interphase-boundary diffusion of F along coincidence-matched Rh(111)/β-Si3N4(0001), matched at 25:3 surface cells, rotated by 30°, Si3N4 strained by 2% and 2% by r²SCAN (remark: this method missed its lab check; an idealized interface; metastable, as the host can rebuild around the defect) -> diffusion barrier of interstitial F along [-101] 1.76 eV, diffusion barrier of interstitial F along [1-21] 1.76 eV
F diffusion along the Σ11 (332)[1-10] symmetric tilt grain boundary in bcc W by r²SCAN (remark: this method missed its lab check) -> diffusion barrier of interstitial F along [1-10] 2.48 eV, diffusion barrier of interstitial F along [11-3] 1.06 eV